First-principles data

| Compound | Case | Method | Remark | Result |
|---|---|---|---|---|
| (101)-oriented alpha-cristobalite SiO₂ with 4.9 Q3 Si-OH surface sites per nm² | band of the O-H stretch of weakly hydrogen-bonded OH bonded to Si (the lower in wavenumber of 2 such; 2 modes per cell) at the reacting site before the step Mo(CO)6 → Mo(CO)5* + CO, 1.6 nm² cell | DFT-PBEsol | not checked against measurements | out-of-plane IR intensity per cell 27 km/mol |
| β-Si3N4(0001) with 6.0 NH2 and 6.0 NH per nm² | band of the N-H stretch of hydrogen-bonded NH bonded to two Si (the lower in wavenumber of 2 such; one mode per cell) at the reacting site after the step N-H* + SiHCl3 → N-SiHCl2* + HCl, 1.5 nm² cell | DFT-PBEsol | not checked against measurements; the product may have lower forms | out-of-plane IR intensity per cell 100 km/mol |
| Si(100)-(2×1), with one H on each dimer atom | band of the C-C stretch of CH bonded to two C (mixed with the bend of CH bonded to two C; the 2nd highest in wavenumber of 3 such; one mode per cell) at the reacting site after the step Si-H* + CoCp2 → Si-C5H5* + CoH(C5H5), 1.2 nm² cell | r²SCAN+rVV10 | not checked against measurements; the product may have lower forms | out-of-plane IR intensity per cell 1.0 km/mol |
| hydroxylated monoclinic HfO2(-111), with 2.3 terminal OH and 2.3 bridging OH per nm² | band of the antisymmetric Hf-O stretch of O bonded to two Hf and Mo (one mode per cell) at the reacting site before the step O-MoF5* + H2O → O-MoF4(OH)* + HF (earlier: MoF6 binds at O-H and loses F as HF), 1.3 nm² cell | DFT-PBEsol | not checked against measurements; other bonds also changed, which the equation doesn't show; rough, from few k-points | IIR per cell (in-plane, x + y) 65 km/mol |
| amorphous InGaZnO4 with 6.9 OH per nm² | band of the bend of OH bonded to Ga and In (the 2nd highest in wavenumber of 3 such; one mode per cell) at the reacting site before the step O-H* + O-AlMe2* → (O)2AlMe* + CH4 (earlier: AlMe3 monomer binds at O-H and loses Me as CH4), 1.2 nm² cell | rev-vdW-DF2 | not checked against measurements; one small patch, and a learned potential made the glass | out-of-plane IR intensity per cell 21 km/mol |
| adsorbate-free Ru(0001) | band of the skeletal bend at N bonded to two C and two Ru (mixed with the Ru-C stretch of CH2 bonded to N and Ru; one mode per cell) at the reacting site after the step NMe2* → MeN=CH2* + H* (earlier: NMe2 is adsorbed alone), 1.0 nm² cell | r²SCAN+rVV10 | not checked against measurements; the product may have lower forms | out-of-plane IR intensity per cell 0.1 km/mol |